Within r²SCANh, Ba2ZnSb2 (Ibam) is found to have a calculated band gap of 0.98 eV.

Ho2Fe2Si2C (C2/m) was studied in r²SCAN (remark: 4f levels left out), where its calculated band gap equals 0.00 eV.